Calculated properties

- Ru (space group No. 194), ordered Y-for-Ru substitution (1 per 16 Ru sites), cell formula Ru$_{15}$Y, SG P$\bar{6}$m2, charge 0, tensile axis [0001], other σ$_{ij}$ = 0: r2SCAN (remark: run without spin, though a magnetic state lies lower at the highest stress) transverse strain (perpendicular to the load and to [2-1-10], at 1% tensile strain) -0.2 %, transverse strain (perpendicular to the load and to [2-1-10], at 2.5% tensile strain) -0.6 %, transverse strain (perpendicular to the load and to [2-1-10], at 5% tensile strain) -1.1 %, transverse strain (perpendicular to the load and to [2-1-10], at 7.5% tensile strain) -1.5 %, transverse strain (perpendicular to the load and to [2-1-10], at 10% tensile strain) -2.0 %, transverse strain (perpendicular to the load and to [2-1-10], at 12.5% tensile strain) -2.4 %